DFT results

According to GGA-PBE, rutile germanium dioxide (No. 136) (3 GPa) has an electron band mass of 0.21 mₑ. According to GGA-PBEsol, NaLi2Bi (No. 225) (in the NaLi2Sb lattice) has an electron band mass of 0.25 mₑ. At the PBE+D3(BJ) level, quartz (silica) (No. 152) ((0001) biaxial strain, ε = -1%) shows an electron band mass of 0.50 mₑ. As measured, SiO2 (amorphous) has an electron mass of 0.5 m_e (film, tunnelling effective mass, thermally grown thin oxide, Fowler-Nordheim tunnelling). According to GGA-PBEsol, CdZn2Se2Te (No. 156) has an electron band mass of 0.07 mₑ. According to r²SCAN, B1 rubidium bromide has an electron band mass of 0.39 mₑ. At the GLLB-SC level, magnesium metagermanate ilmenite (8 GPa) shows an electron band mass of 0.42 mₑ. At the r²SCAN level, CsCl-type rubidium iodide (No. 221) shows an electron band mass of 0.30 mₑ. In experiments on RbI (Fm-3m), the electron mass is 0.72 m_e (polaron mass, cyclotron resonance). At the GGA-PBE level, B2NP (No. 156) ((0001) biaxial strain, ε = +1.5%) (remark: doubtful) shows an electron band mass of 0.43 mₑ. At the r²SCAN level, CsO3Cl (No. 160) (in the RbO3Cl lattice) shows an electron band mass of 1.22 mₑ. According to LDA (VWN), BeZnS2 (No. 156) (under uniaxial strain of +1% in the [0001] direction) has an electron band mass of 0.47 mₑ. At the r²SCAN level, CsHgF3 (No. 221) (in the CsCdF3 lattice) shows an electron band mass of 0.35 mₑ. According to DFT-LDA, zircon-type lutetium orthovanadate (No. 141) has an electron band mass of 1.01 mₑ. At the rev-vdW-DF2 level, boron nitride (No. 187) shows an electron band mass of 0.83 mₑ. According to mBJ, rock-salt BaTe (Fm-3m) (+2% biaxial strain in the (110) plane) (remark: doubtful) has an electron band mass of 0.44 mₑ. At the GGA-PBEsol level, γ-magnesium orthogermanate ((001) biaxial strain, ε = +2.25%) shows an electron band mass of 0.31 mₑ. According to GGA-PBE, CaZn2As2 (No. 164) (in the CaZn2P2 lattice) has an electron band mass of 0.30 mₑ.